Calculated properties

Calculations on a 2D sheet of monoclinic Zr3TaSe7Te (Cm, monoclinic) (1L nanosheet) with rVV10 yield an E_form of -0.98 eV per atom.

With DFT (r2SCAN), we obtain for tetragonal ordered In0.8Ga0.2As (I-4m2, tetragonal) an E_form of -0.39 eV per atom.

Calculations on Hf2ZrCrN4 (Pmmm) with TM yield an E_form of -1.54 eV per atom.

Calculations on orthorhombic MgZrRh (Pnma, orthorhombic) with r²SCAN+rVV10 (remark: doubtful: it includes the strain energy of another functional's geometry) yield an E_form of -0.58 eV per atom.